Calculated properties

Compound & Symmetry & Case & Theory & Remark & Result \\
\hline
InZn$_{3}$GaSe$_{6}$ & R3m & - & r²SCAN+D3(BJ) & - & lowest zone-centre optic mode frequency (negative when imaginary) 26.11 cm^-1 \\
Hf$_{2}$S$_{3}$ & R$\bar{3}$m & - & SCAN+rVV10 & - & average DOS within approximately ±0.2 eV of the Fermi level 0.268 states/eV per atom \\
CdInPTe & R3m & - & r2SCAN & without LO-TO splitting & maximum zone-center phonon frequency (no LO-TO splitting) 288 cm^-1 \\
HfAuCuIn & F$\bar{4}$3m & on the lattice of HfPdCuIn & WC & - & average DOS within approximately ±0.2 eV of the Fermi level 0.319 states/eV per atom; mean Fermi velocity ⟨v$_{F}$⟩ 7.281 10⁵ m/s \\
La2PdNiSb2 & P-6m2 & - & HISS+SOC & - & calculated energy band gap 0.00 eV \\
BaLa$_{2}$Ni & R3m & - & r2SCAN & - & heat of formation -0.07 eV atom⁻¹ \\
CaFeOS & Cmc2$_{1}$ & - & HSE06 & - & directionally averaged hole effective mass (harmonic mean) 1.882 m_0; ω$_{max}$(Γ) of the simulation cell 678.2 cm^-1; max. atomic spin moment m$_{s}$ 3.272 μB \\
NiAgCu$_{3}$ & Imm2 & +1.5% biaxial strain in the (001) plane & r²SCAN+rVV10 & - & average DOS within approximately ±0.2 eV of the Fermi level 0.414 states/eV per atom \\
Mg$_{2}$HfO$_{4}$ & C2/m & -0.75% biaxial strain in the (100) plane & r2SCAN & - & static dielectric constant ε$_{0}$ 12.6 \\
Ga$_{2}$AlN$_{2}$As & P3m1 & at 2 GPa & SG4 & - & average DOS within approximately ±0.4 eV of the Fermi level 0.156 states/eV per atom \\
YAu$_{2}$Al$_{2}$ & I4/mmm & - & r2SCAN & - & electron-phonon resistivity at 300 K 15.9 μΩ-cm \\
Hf$_{4}$N$_{3}$ & I4/mmm & - & PET-MAD-S 1.6 (machine-learned potential) & - & heat of formation -1.69 eV atom⁻¹ \\